{"compound": "InGaZnO₄ (amorphous, low density, 4.75 g/cm³)", "system": "O atom (bonded to 3 In; 3.70 Å from the defect) at interstitial H (charge -1; as H on metal; nearest metals Ga at 1.6 Å, In at 2.6 Å, Zn at 2.7 Å, In at 3.4 Å and Ga at 3.6 Å)", "method": "DFT (r2SCAN)", "remark": "not checked against measurements; a learned potential made the glass; usually not the lowest form at this charge; without the cell's charged background, about 0.2 eV higher per unit of positive charge; with the core hole its sign may differ", "initial-state O 1s binding-energy shift (relative to its element's mean in the defect-free film) [eV]": -0.29, "initial-state O 1s binding-energy shift (relative to the same atom without the defect) [eV]": -0.16}